Computed values

Crystal	Symmetry	Method	Remark	Mixing enthalpy with respect to F-43m HgS and F-43m CdS [meV atom⁻¹]
CdHg3S4	No. 215	HSE06	doubtful: it includes the strain energy of another functional's geometry	0.268